Calculated properties

compound	symmetry	method	remark	result
tetragonal In₂Ga₂Al₃P₇	I4̄m2, tetragonal	PBE0	-	calculated smallest direct gap 2.965 eV
orthorhombic CuSe₂NbO₇	Cmcm, orthorhombic	LDA	doubtful: it includes the strain energy of another functional's geometry	E_f -1.51 eV per atom
tetragonal Cd₇Pb	P4/mmm, tetragonal	MACE-MPA-0 (machine-learned potential)	-	V/N 24.3 Å^3/atom
Ti₂AlC MAX phase	P6₃/mmc, hexagonal	LDA	-	N(E) within ~0.2 eV of EF 0.351 states/eV per atom